Calculated properties

compound, symmetry, system, method, remark, result
"Si(100)-(2×1), with one OH and one H on each dimer, and every OH on the same side of the row", -, "Si atom (bonded to 2 Cl, and to O of the surface) of intact adsorbed SiCl2, coverage 0.85 per nm²", HSE06 ΔSCF on r²SCAN+rVV10 geometries, "not checked against measurements; the surface is metastable, as it has a lower form; at best metastable, as a reacted form is lower", ΔEB(Si 2p3/2) relative to Si bound to 2 Cl in SiCl₂(g) -2.99 eV
θ-phase CuAl₂(101) slab with Al/Cu-terminated face carrying an adlayer of C atoms, -, 1.41 nm² cell, optB88-vdW//rev-vdW-DF2, not checked against measurements; the surface itself rearranges; lies above a mixture of thinner and denser layers in rev-vdW-DF2, mean energy of formation per adsorbate from CH₄(g) and H₂(g) at 2.1 per nm² 1.98 eV; mean energy of formation per adsorbate from CH₄(g) and H₂(g) at 4.3 per nm² 1.92 eV; mean energy of formation per adsorbate from CH₄(g) and H₂(g) at 6.4 per nm² 1.93 eV
amorphous In-Ga-Zn oxide (In:Ga:Zn = 1:1:2), -, "O atom (bonded to 2 In and 1 Ga; 3.00 Å from the defect) at an O vacancy (charge 0; the missing O was bonded to 2 In and 2 Zn; nearest metals Zn at 1.6 Å, In at 1.9 Å, In at 2.4 Å, Zn at 2.6 Å and Ga at 3.3 Å)", r2SCAN, such values missed their lab check; a learned potential made the glass, oxygen-17 quadrupolar coupling C_Q 4.34 MHz; quadrupole asymmetry parameter η 0.60
reaction RuO(cymene)* → Ru(cymene)* + O* on Ru(10-15) precovered with 8.9 O per nm², -, "1.69 nm² cell, cymene: p-cymene", RPBE//rev-vdW-DF2, the layer rearranges into a lower form than its reference; the layer has a lower arrangement that the search missed; the search may have missed a lower arrangement of the layer; the top lies below the separated reactants or products, ETS − E(separately adsorbed products) 0.64 eV
rhombohedral YOF, R-3m, "Ir on Y's site, with the pure elements as reservoirs", HSE06, a hybrid suits this metal reservoir poorly; not checked against measurements, "formation energy (charge -2, Fermi level at VBM) 17.61 eV"
amorphous gallium zinc oxide with an atomic Ga:Zn ratio of 2:1, -, "Ga atom (neighbours O at 1.83, 1.88 and 1.90 Å; nearest metal Ga at 2.72 Å; 1.77 Å from the defect) with the most spin in its sphere at an O vacancy holding one H (charge 0; as H on metal; the missing O was bonded to 2 Ga and 2 Zn; nearest metals Ga at 1.8 Å, Ga at 2.0 Å, Zn at 2.1 Å, Zn at 2.7 Å and Zn at 2.8 Å)", HSE06 on r²SCAN geometries, not checked against measurements; a learned potential made the glass; this method's Ga and In couplings were 30 to 70% too small in two measured radicals; the isotropic part lacks core polarization; this form is never the stable one in HSE06, ⁶⁹Ga isotropic hyperfine coupling constant 2998 MHz; smallest-magnitude principal value of the ⁶⁹Ga hyperfine tensor 2921 MHz; principal value of A(⁶⁹Ga) with the second-largest magnitude 2922 MHz; principal value of A(⁶⁹Ga) with the largest magnitude 3152 MHz
hafnon (HfSiO₄), -, "phosphorus–vacancy complex (P_Si–V_Si), charge 0, spin 1/2, about C1 symmetry, nucleus: Hf with 8 O at 1.96 to 2.41 Å, 3.18 Å from the atom with the most spin", HSE06, -, local spin population from Voronoi analysis -0.001 electrons; Nd↑ − Nd↓ in the atom's PAW sphere -0.001 electrons
reaction Mo(CH2CHCH2)Cp(CO)2* → Mo(cyclo[CCHCHCHCH])(CH2CHCH2)(CO)2* + H* on Mo(321) precovered with 1.8 (Cp) per nm², -, 1.67 nm² cell, RPBE//rev-vdW-DF2, "an adsorbate's ring lies on the surface, and has nearly left its metal; it may split as it lands", Ea from the adsorbed reactant 1.06 eV
SiHCl₂ on Si-terminated NiSi₂(111) with a preadsorbed CH₂CHCH₂ density of 5.2 × 10¹⁴ cm⁻², -, 1.15 nm² cell, rev-vdW-DF2, this method missed its lab check on clean surfaces; the surface itself rearranges; the layer has a lower arrangement that the search missed; the search may have missed a lower arrangement of the layer, "formation energy relative to HCl(g), SiH₄(g) and H₂(g) -1.42 eV; adsorption energy penalty vs. the clean surface (positive = weaker binding) 1.01 eV"
ligand-exchange intermediate for ReF₆(g) + BH₃(g) → ReHF₅(g) + BH₂F(g), -, "doublet, with both the old and the new bonds", ωB97M-V//ωB97X-D3(BJ), not checked against measurements; strong spin-orbit coupling is left out, enthalpy relative to the separated reactants at 298 K -49.7 kJ/mol
CH3C(CH2)(CH3)N adsorbed on Si-terminated Mo3Si(110) precovered with 14.8 Si per nm², -, 1.35 nm² cell, RPBE//rev-vdW-DF2, the same calculation in rev-vdW-DF2 missed its lab check on clean surfaces; the surface itself rearranges; an adsorbed state may be short-lived; the layer has a lower arrangement that the search missed, "formation energy relative to CH₄(g), NH₃(g) and H₂(g) 3.97 eV; adsorption energy penalty vs. the clean surface (positive = weaker binding) -0.02 eV"
"bare Si0.5Ge0.5(100), with buckled dimers (p(2×2))", -, "surface Ge atom (bonded to 2 Si and Ge, and to Ru of the adsorbate; 0.7 Å below the adsorbate-free surface's top heavy atom) beside intact adsorbed Ru(EtCp)2, coverage 0.82 per nm²", r²SCAN ΔSCF on r²SCAN+rVV10 geometries, "its lab check passed, but had no case like this; one random arrangement of the alloy; partly dissociated, with a bond stretched by over 18%; a 3p hole stands in for the 3d one", "Ge 3d5/2 core-level binding energy (CLBE, from the surface's pre-adsorption vacuum level, aligned to one measured peak) 33.86 eV; Ge 3d5/2 binding energy shift relative to the substrate peak -0.06 eV; initial-state contribution to the Ge 3d5/2 core-level shift relative to the substrate peak 0.09 eV; core-hole screening contribution to the Ge 3d5/2 BE shift relative to the substrate signal -0.15 eV"